Q: What does DFT-HSE06 give for a N substitutional on O (N_{O}) (1-fold site) in a sheet of CuSO4 (1 out of 16) (remark: not the ground state; doubtful: it includes the strain energy of another functional's geometry)?
A: The substitutional energy is 4.94 eV.

Q: What does DFT (LDA) give for a Se substitutional on Te (Se_{Te}) (site 2 of 4) in VW3S4Te4 (#156) (1 out of 16) (remark: doubtful: it includes the strain energy of another functional's geometry)?
A: The substitutional energy is -0.92 eV.